Calculated properties

Compound & Space group & Functional & Work function [eV] \\
\hline
(110)-oriented Sc$_4$CoZn$_3$ surface & #123 & r2SCAN meta-GGA & 3.9 \\
(121)-oriented Li$_4$Ba$_3$Bi$_4$ surface & #71 & r2SCAN meta-GGA & 3.5 \\
(11$\bar{2}$0)-oriented HgTl$_6$ surface & #148 & r2SCAN meta-GGA & 3.5 \\
(100)-oriented Sc$_5$Si$_2$Sb$_2$ surface & #64 & r2SCAN+rVV10 & 4.5 \\